First-principles data

When an O atom (in C4H10AlO4; bonded to 2 O) of the adsorbed product of the step O-AlMe(OiPr)* + O3 → O-Al(OiPr)(OOOMe)* (earlier: AlMe2(OiPr) monomer binds at O-H and loses Me as CH4) on α-Al2O3 (0001) (hydroxylated, bridging OH: 15.3 nm⁻²) (surface coverage 0.73 nm⁻²) is calculated with r2SCAN+rVV10 (remark: the product may have lower forms), the smallest bond length d(O–O) is 1.41 Å, the longest O–O bond length is 1.47 Å and the vertical offset Δz from the highest non-H atom of the pre-adsorption surface is 2.4 Å.